First-principles data

NbVO5 (space group P4/nmm); PET-MAD-S 1.6 (machine-learned potential) (remark: without LO-TO splitting); highest Γ-point phonon frequency: 969 cm⁻¹
Tl2O, nanosheet; WC (remark: without LO-TO splitting); highest Γ-point phonon frequency: 395 cm⁻¹